Task: estimate the PET-MAD-S 1.6 (machine-learned potential) result for a neutral missing In atom (site 3 of 3) in Sc3In5 in No. 65 (In-rich case, periodic cell with 32 atoms).
Answer: defect formation energy 1.69 eV

Q: What does PET-OMAD-S (machine-learned potential) give for a neutral missing Ag atom in Ba2AgCu in No. 160 (28-atom cell, chemical potentials of the pure elements)?
A: The defect formation energy is 0.86 eV.

Q: What does DFT-r2SCAN give for CrRuPt4 in No. 38 (remark: doubtful)?
A: The net moment is 0.10 μB per atom.

Q: What does SevenNet-0 (machine-learned potential) give for a neutral missing Si atom in inverse Heusler Fe2CoSi in No. 216 (32-atom cell, chemical potentials of the pure elements)?
A: The defect formation energy is 3.06 eV.

Task: estimate the SOGGA result for a sheet of W2Se3Te in Pm (1 layer) (remark: doubtful).
Answer: ionization potential 4.97 eV

Q: What does DFT-r2SCAN give for the (110) ordered Ge0.4Si0.6 surface in No. 15 (4.7 Å thick hydrogen-passivated film)?
A: The ionization potential is 5.48 eV.

Q: What does HSE06+D3(BJ) give for a Sb dopant on a Se site (site 1 of 7) in TaMo3Se7Te in No. 1 (site fraction 1/14)?
A: The density of states within about 0.4 eV of the Fermi level is 0.372 states/eV per atom.

Task: estimate the DFT-PBEsol result for Ti2W3C2N3 in No. 156.
Answer: density of states within about 0.4 eV of the Fermi level 0.414 states/eV per atom, spin polarisation near the Fermi level -0.09 % and largest spin moment on one atom 0.114 μB

Task: estimate the DFT-HSE06 result for the (010) FePt3Ga surface in No. 15 (7.2 Å thick).
Answer: calculated band gap 0.00 eV

Task: estimate the DFT-PBEsol result for an Au dopant on a Cr site in BaCrP2O7 in No. 2 (site fraction 1/4) (remark: doubtful).
Answer: calculated widest gap near the Fermi level 0.529 eV

Q: What does DFT-PBEsol give for the (001) ZrBi surface in No. 198 (11.5 Å thick)?
A: The density of states within about 0.4 eV of the Fermi level is 0.672 states/eV per atom.

Task: estimate the DFT-PBEsol result for a Mo dopant on a W site in monoclinic double perovskite Sr2CoWO6 (site fraction 1/4).
Answer: density of states within about 0.4 eV of the Fermi level 0.338 states/eV per atom, spin polarisation near the Fermi level -83.56 %, net spin moment of the cell 12 μB and largest spin moment on one atom 2.569 μB

Q: What does DFT-HSE06 give for a Cr dopant on a Pt site (4-fold site) in Pt2Si in No. 157 (site fraction 1/18) (remark: doubtful: it includes the strain energy of another functional's geometry)?
A: The substitution energy is 1.15 eV.

Task: estimate the DFT-PBEsol result for the (010) ScAlGe surface in No. 63 (9.8 Å thick).
Answer: surface energy 1.41 J/m²

Task: estimate the SG4 result for Zr4CuSe4S4 in No. 119.
Answer: density of states within about 0.4 eV of the Fermi level 0.311 states/eV per atom

Q: What does PET-OMAD-S (machine-learned potential) give for a neutral Cu-on-Al antisite (next to 4 Al, 6 Cu and 2 Zr) in ZrCu7Al5 in C2 (26-atom cell, from the pure elements)?
A: The defect formation energy is 0.68 eV.

Task: estimate the DFT-PBEsol result for the (11-20) Ni2CuAl4 surface in No. 166 (8.1 Å thick).
Answer: work function 4.64 eV

Task: estimate the DFT-r2SCAN result for MoPd5CuAg in Fmm2.
Answer: volume 14.8 Å³ per atom

Q: What does DFT-PBEsol give for a Ni dopant on a Co site (site 3 of 3) in Mn2Fe9Co5 in No. 123 (site fraction 1/10)?
A: The density of states within about 0.4 eV of the Fermi level is 0.971 states/eV per atom, the spin polarisation near the Fermi level is -1.21 %, the net spin moment of the cell is 66.44 μB and the largest spin moment on one atom is 2.545 μB.

Task: estimate the PET-MAD-S 1.6 (machine-learned potential) result for Si substituting for Ga in Rh2Ga2Ge in P-3m1 (1 in 12).
Answer: substitution energy 0.05 eV

Task: estimate the vdW-DF-C09 result for the (110) HfTiMoNi surface in No. 99 (4.5 Å thick).
Answer: surface energy 2.53 J/m²

Q: What does DFT-HSE06 give for a Bi dopant on a Si site in La4SiAs2Se in No. 10 (site fraction 1/4) (remark: doubtful: the average over energy may be far from the value at the Fermi level itself, and can even change the other way)?
A: The density of states within about 0.4 eV of the Fermi level is 0.160 states/eV per atom.

Q: What does TASK give for RbCrSnSe4 in No. 6?
A: The largest spin moment on one atom is 3.459 μB.

Task: estimate the MS0 result for Al substituting for Pt (next to 1 Au, 10 Pt and 1 Sn) in Pt4AuSn in P21/m (1 in 16) (remark: doubtful: it includes the strain energy of another functional's geometry).
Answer: substitution energy -2.41 eV